Calculated properties

Ge2CO2 (I-4m2), +1% biaxial strain in the (001) plane, other dimensions held by PBE0@PBE -> theoretical bandgap 3.41 eV